{"formula": "AuCu5P", "sg": "P4/mmm", "xc": "PET-OMat-S (machine-learned potential)", "shear modulus (Hill average) [GPa]": 31.90, "Young's modulus (Hill average) [GPa]": 88.25, "elastic constant C11 [GPa]": 166.1, "elastic constant C12 [GPa]": 97.78, "elastic constant C13 [GPa]": 110.9, "elastic constant C33 [GPa]": 162.0}
{"formula": "BeMnO2", "sg": "I-42d", "xc": "r²SCAN", "remark": "not the ground state", "shear modulus (Hill average) [GPa]": 64.06, "Young's modulus (Hill average) [GPa]": 170.1, "elastic constant C11 [GPa]": 260.0, "elastic constant C12 [GPa]": 132.9, "elastic constant C13 [GPa]": 142.2, "elastic constant C33 [GPa]": 167.7}
{"formula": "Se2Cl", "sg": "C2/m", "xc": "vdW-DF3-opt1", "shear modulus (Hill average) [GPa]": 12.72, "Young's modulus (Hill average) [GPa]": 32.77, "Poisson's ratio (Hill average)": 0.288}
{"formula": "zirconium platinum sulfide (ZrPtS4)", "sg": "P-1, no. 2", "xc": "MACE-MPA-0+D3(BJ) (machine-learned potential)", "shear modulus (Hill average) [GPa]": 16.09, "Young's modulus (Hill average) [GPa]": 42.52, "highest zone-centre vibration of the computed cell [cm⁻¹]": 328.9, "energy relative to the P2/m order [meV/atom]": -33.09, "Poisson's ratio (Hill average)": 0.321}
{"formula": "MgAgZn2S4", "sg": "Ama2", "xc": "PET-OMat-S (machine-learned potential)", "shear modulus (Hill average) [GPa]": 15.30, "Young's modulus (Hill average) [GPa]": 42.34, "Poisson's ratio (Hill average)": 0.383, "longitudinal speed of sound in a polycrystal [km/s]": 4.652, "transverse speed of sound in a polycrystal [km/s]": 2.023, "elastic Debye temperature [K]": 243.8}
{"formula": "Sc-Ru-Ir-Al compound Sc3RuIr2Al3", "sg": "P-62m, no. 189", "xc": "PET-OMAD-S (machine-learned potential)", "shear modulus (Hill average) [GPa]": 41.33, "Young's modulus (Hill average) [GPa]": 112.4, "elastic constant C11 [GPa]": 201.4, "elastic constant C12 [GPa]": 135.8, "elastic constant C13 [GPa]": 105.8, "elastic constant C33 [GPa]": 143.0}
{"formula": "spinel Al2CdO4", "sg": "Fd-3m, no. 227", "case": "pressure: 4 GPa", "xc": "GGA-PBEsol", "shear modulus (Hill average) [GPa]": 68.63, "Young's modulus (Hill average) [GPa]": 185.2, "elastic constant C11 [GPa]": 256.6, "elastic constant C12 [GPa]": 178.5, "elastic constant C44 [GPa]": 100.0}
{"formula": "Ge2MoSi4W2", "sg": "Fmm2, no. 42", "xc": "PET-OMat-S (machine-learned potential)", "shear modulus (Hill average) [GPa]": 143.6, "Young's modulus (Hill average) [GPa]": 345.3, "Poisson's ratio (Hill average)": 0.202, "longitudinal speed of sound in a polycrystal [km/s]": 6.411, "transverse speed of sound in a polycrystal [km/s]": 3.917, "elastic Debye temperature [K]": 531.6}
{"formula": "potassium yttrium oxide (KYO2)", "sg": "P6_3/mmc, no. 194", "case": "pressure: 10 GPa", "xc": "r²SCAN", "shear modulus (Hill average) [GPa]": 66.74, "Young's modulus (Hill average) [GPa]": 171.3, "elastic constant C11 [GPa]": 253.2, "elastic constant C12 [GPa]": 95.32, "elastic constant C13 [GPa]": 74.51}
{"formula": "Co-Ni compound Co2Ni7", "sg": "P-31m, no. 162", "xc": "PET-OMat-S (machine-learned potential)", "shear modulus (Hill average) [GPa]": 97.71, "Young's modulus (Hill average) [GPa]": 250.7, "elastic constant C11 [GPa]": 351.7, "elastic constant C12 [GPa]": 128.2, "elastic constant C13 [GPa]": 98.67, "elastic constant C33 [GPa]": 374.8}
{"formula": "AlInSi2S6", "sg": "P312", "xc": "MACE-MPA-0+D3(BJ) (machine-learned potential)", "shear modulus (Hill average) [GPa]": 18.37, "Young's modulus (Hill average) [GPa]": 46.14, "elastic constant C11 [GPa]": 138.8, "elastic constant C12 [GPa]": 44.08, "elastic constant C13 [GPa]": 5.39, "elastic constant C33 [GPa]": 19.82}
{"formula": "Ti-Ag-Au-Ga compound Ti4Ag3AuGa8", "sg": "I4/mmm, no. 139", "xc": "MACE-MPA-0 (machine-learned potential)", "shear modulus (Hill average) [GPa]": 50.90, "Young's modulus (Hill average) [GPa]": 131.8, "elastic constant C11 [GPa]": 156.8, "elastic constant C12 [GPa]": 67.88, "elastic constant C13 [GPa]": 87.18, "elastic constant C33 [GPa]": 170.3}
{"formula": "AsSi", "sg": "R3m, no. 160", "xc": "DFT-LDA", "shear modulus (Hill average) [GPa]": 27.72, "Young's modulus (Hill average) [GPa]": 67.20, "elastic constant C11 [GPa]": 148.8, "elastic constant C12 [GPa]": 35.43, "elastic constant C13 [GPa]": 15.83}
{"formula": "BiP3Y4", "sg": "Pm-3m, no. 221", "xc": "vdW-DF2", "shear modulus (Hill average) [GPa]": 48.39, "Young's modulus (Hill average) [GPa]": 118.0, "elastic constant C11 [GPa]": 158.3, "elastic constant C12 [GPa]": 25.93, "elastic constant C44 [GPa]": 39.17, "Poisson's ratio (Hill average)": 0.219}
{"formula": "Ag2LiSbTe4", "sg": "I-42m, no. 121", "xc": "r²SCAN", "shear modulus (Hill average) [GPa]": 10.50, "Young's modulus (Hill average) [GPa]": 28.29, "elastic constant C11 [GPa]": 37.98, "elastic constant C12 [GPa]": 24.89, "elastic constant C13 [GPa]": 28.04}
{"formula": "Ba-Sr-Ca-Zn compound Ba5Sr3Ca2Zn2", "sg": "I4mm, no. 107", "case": "ordering with I4mm symmetry, 53% of pairs unlike", "xc": "PET-OMat-S (machine-learned potential)", "shear modulus (Hill average) [GPa]": 7.33, "Young's modulus (Hill average) [GPa]": 18.34, "energy relative to the Imm2 order [meV/atom]": 4.217, "Poisson's ratio (Hill average)": 0.250, "longitudinal speed of sound in a polycrystal [km/s]": 2.559, "transverse speed of sound in a polycrystal [km/s]": 1.477}
{"formula": "Co-Ru-Pd compound Co2RuPd", "sg": "P2_1/m, no. 11", "xc": "PET-OMat-S (machine-learned potential)", "shear modulus (Hill average) [GPa]": 90.99, "Young's modulus (Hill average) [GPa]": 235.2, "Poisson's ratio (Hill average)": 0.293, "longitudinal speed of sound in a polycrystal [km/s]": 5.447, "transverse speed of sound in a polycrystal [km/s]": 2.949, "elastic Debye temperature [K]": 417.7}
{"formula": "SSe5Sn6", "sg": "P-62m, no. 189", "xc": "MACE-MPA-0 (machine-learned potential)", "shear modulus (Hill average) [GPa]": 18.92, "Young's modulus (Hill average) [GPa]": 49.76, "elastic constant C11 [GPa]": 57.27, "elastic constant C12 [GPa]": 31.72, "elastic constant C13 [GPa]": 37.45, "elastic constant C33 [GPa]": 85.87}
{"formula": "AlIn5P4Sb2", "sg": "Cm, no. 8", "xc": "PET-OMAD-S (machine-learned potential)", "shear modulus (Hill average) [GPa]": 26.80, "Young's modulus (Hill average) [GPa]": 69.32, "Poisson's ratio (Hill average)": 0.293, "Vickers hardness (empirical estimate) [GPa]": 4.047, "longitudinal speed of sound in a polycrystal [km/s]": 4.322, "transverse speed of sound in a polycrystal [km/s]": 2.337}
{"formula": "Pt-Ni compound Pt7Ni", "sg": "Fm-3m, no. 225", "xc": "MACE-MPA-0 (machine-learned potential)", "shear modulus (Hill average) [GPa]": 64.13, "Young's modulus (Hill average) [GPa]": 176.9, "elastic constant C11 [GPa]": 303.3, "elastic constant C12 [GPa]": 215.1, "elastic constant C44 [GPa]": 82.41, "Poisson's ratio (Hill average)": 0.379}
{"formula": "hafnium nickel germanide (HfNiGe)", "sg": "P2_1/m, no. 11", "xc": "PET-OMat-S (machine-learned potential)", "shear modulus (Hill average) [GPa]": 72.19, "Young's modulus (Hill average) [GPa]": 187.7, "energy relative to the Pnma structure [meV/atom]": 6.36, "Poisson's ratio (Hill average)": 0.300, "longitudinal speed of sound in a polycrystal [km/s]": 4.759, "transverse speed of sound in a polycrystal [km/s]": 2.545}
{"formula": "Ca3YNP2", "sg": "Immm", "xc": "MACE-MPA-0+D3(BJ) (machine-learned potential)", "shear modulus (Hill average) [GPa]": 46.19, "Young's modulus (Hill average) [GPa]": 113.5, "Poisson's ratio (Hill average)": 0.228, "longitudinal speed of sound in a polycrystal [km/s]": 6.464, "transverse speed of sound in a polycrystal [km/s]": 3.836, "elastic Debye temperature [K]": 454.5}
{"formula": "Ga4S3Se", "sg": "Cmmm, no. 65", "xc": "PET-OMAD-S (machine-learned potential)", "shear modulus (Hill average) [GPa]": 25.47, "Young's modulus (Hill average) [GPa]": 68.01, "Poisson's ratio (Hill average)": 0.335, "longitudinal speed of sound in a polycrystal [km/s]": 4.454, "transverse speed of sound in a polycrystal [km/s]": 2.219, "elastic Debye temperature [K]": 281.7}
{"formula": "F6GeSr", "sg": "Fm-3m, no. 225", "xc": "GGA-PBEsol", "shear modulus (Hill average) [GPa]": 20.10, "Young's modulus (Hill average) [GPa]": 53.72, "elastic constant C11 [GPa]": 143.3, "elastic constant C12 [GPa]": 10.30, "elastic constant C44 [GPa]": 6.27}